[transition-state theory on ωB97M-V//r2SCAN+rVV10] a-HfO2 with an OH site density of 6.7 sites/nm², reaction [C5H7O2]* + Hf(MeCp)2Me2 → Me* + [C5H7O2]Hf(MeCp)2Me* (Hf(MeCp)2Me2 = dimethylbis(methylcyclopentadienyl)hafnium) at a full inhibitor layer of acetylacetone (enol) (bound by Hacac + OH* → C5H7O2* + H2O; 3.3 per nm²), 1.19 nm² cell, gas at 10 Pa (remark: not checked against measurements; from a constrained structure, not a true saddle; one patch of a glass that a learned potential made; the final products' energy is unknown; with estimated vibrations): log10 of the site-normalised net rate (s⁻¹) at 150 °C, parallel reactions not considered = -28.0, log10 of the site-normalised net rate (s⁻¹) at 250 °C, parallel reactions not considered = -23.2, log10 of the site-normalised net rate (s⁻¹) at 350 °C, parallel reactions not considered = -20.0
[r2SCAN+rVV10] a-Al2O3 with an OH site density of 7.2 sites/nm², reaction SiPh(OMe)3 → SiPh(OMe)2* + OMe* (with one of the surface's OH pulled off it and onto the Si, so that the unit has no bond to the surface; SiPh(OMe)3 = trimethoxy(phenyl)silane), 2.22 nm² cell (remark: one patch of a glass that a learned potential made; the slab has a lower form): Si–O separation at the saddle point for the bond that forms = 1.69 Å, O–Al separation at the saddle point for the bond that forms = 1.80 Å, dTS(Si–O) of the bond cleaved in the reaction = 2.34 Å, lower bound on the magnitude of the imaginary vibrational frequency at the transition state = 54 cm-1